Simulation summary

crystal  symmetry  system  theory  remark  defect formation enthalpy ΔHf [eV]
SrCaAuSi3  Fmmm  neutral calcium-site vacancy (V_Ca), 24-atom host supercell, chemical potentials taken from the elemental phases  HSE06 hybrid DFT  doubtful: it includes the strain energy of another functional's geometry  3.4